Simulation summary

| compound | space group | system | method | remark | result |
|---|---|---|---|---|---|
| C1 Ge10 Si1 | Cm | neutral Si_i center, 36-atom supercell, referenced to the pure elements | r2SCAN+rVV10 | doubtful: it includes the strain energy of another functional's geometry | energy of formation 0.9 eV |
| Al2 Cu1 Mg1 Pd2 Y3 | Amm2 | - | DFT-PBEsol | - | compression modulus 89 GPa |
| TlTe | C2/c | In substituting for Tl, 1 in 16 | DFT-PBEsol | - | lattice constant a 14.24 Å; unit-cell edge length b 12.81 Å; unit-cell parameter c 6.071 Å; mean distance between the dopant and its 10 nearest neighbours 3.451 Å; volume change per atom -0.346 % |
| ordered Ti2Ga0.5Al0.5N | P-6m2 | (11-20) facet, 7.4 Å thick | DFT (LDA) | - | work function 3.1 eV |